When Rh(111) under 3% of biaxial tension is calculated with r2SCAN+rVV10 (remark: the slab's magnetism may be an artefact), the work function is 5.1 eV.
When the gas-phase reaction TiCp(NMe2)3 + H2 → TiCpH(NMe2)2 + HNMe2 is calculated with ωB97M-V//PBE0-D3(BJ) (remark: not checked against measurements), the activation enthalpy at 298 K (one step, from separated reactants) is 124.6 kJ/mol, the Gibbs energy of activation at 298 K and 1 bar (one step, from separated reactants) is 166 kJ/mol, the Gibbs energy of activation at 500 K and 1 bar (one step, from separated reactants) is 194 kJ/mol and the Gibbs energy of activation at 700 K and 1 bar (one step, from separated reactants) is 222 kJ/mol.